DFT results

gallium phosphide GaP, yttrium incorporated on the gallium sublattice, q = 0 by DFT (r2SCAN) (remark: such values missed their lab check, which had only other elements; one k-point can split like atoms by about 0.3 eV) => initial-state P 2p core-level shift (CLS) in binding energy vs. pristine bulk, mean over 4 atoms 2.6 Å from the defect centre -0.62 eV, initial-state Ga 2p core-level shift (CLS) in binding energy vs. pristine bulk, mean over 11 atoms 3.9 Å from the defect centre -0.02 eV, initial-state P 2p core-level shift (CLS) in binding energy vs. pristine bulk, mean over 4 atoms 4.5 Å from the defect centre 0.05 eV, Ga 2p E_B(defective) − E_B(pristine) in the initial-state picture for an atom 5.4 Å from the defect centre 0.03 eV